DFT results

[HSE06 on r²SCAN geometries] InGaZnO4 with an amorphous structure, O atom (bonded to 2 In and 2 Zn; 2.60 Å from the defect) at an O vacancy holding two H (charge +2; as one H on metal and a hydroxyl; the missing O was bonded to 1 In and 2 Ga; nearest metals Ga at 1.9 Å, Ga at 2.1 Å, In at 2.3 Å, Zn at 2.9 Å and Zn at 3.1 Å) (remark: such values missed their lab check; a learned potential made the glass; includes a lasting rearrangement of the glass): C_Q(¹⁷O) = 1.90 MHz
[LAK on r²SCAN geometries] amorphous InGaZnO_x (In/Ga/Zn molar ratio 5/1/6), O atom (bonded to 4 Zn; 3.30 Å from the defect) at an O vacancy holding one H (charge -1; as H on metal; the missing O was bonded to 1 In, 1 Ga and 1 Zn; nearest metals Ga at 1.8 Å, Zn at 2.1 Å, In at 2.7 Å, In at 3.0 Å and Zn at 3.0 Å) (remark: such values missed their lab check; a learned potential made the glass; it may ionize in a larger cell; metals trap two of the electrons, and in HSE06 such forms are almost never as stable as charge +1; includes a lasting rearrangement of the glass): C_Q(¹⁷O) = 1.98 MHz
[HSE06 on r²SCAN geometries] amorphous In-Ga-Zn oxide (In:Ga:Zn = 2:1:1), O atom (bonded to 2 In and 1 Ga; 3.44 Å from the defect) at an O vacancy holding one H (charge +1; as H on metal; the missing O was bonded to 3 In and 1 Ga; nearest metals In at 2.0 Å, Ga at 2.0 Å, In at 2.7 Å, In at 3.3 Å and Ga at 3.6 Å) (remark: such values missed their lab check; a learned potential made the glass): C_Q(¹⁷O) = 4.97 MHz
[HSE06 on r²SCAN geometries] amorphous InGaZnO_x (In/Ga/Zn molar ratio 10/1/1), O atom (bonded to 3 In and 1 Zn; 3.72 Å from the defect) at interstitial H (charge +1; as a hydroxyl; nearest metals Ga at 2.4 Å, In at 2.6 Å, In at 2.9 Å, In at 3.1 Å and In at 3.3 Å) (remark: such values missed their lab check; a learned potential made the glass; includes a lasting rearrangement of the glass): C_Q(¹⁷O) = 1.72 MHz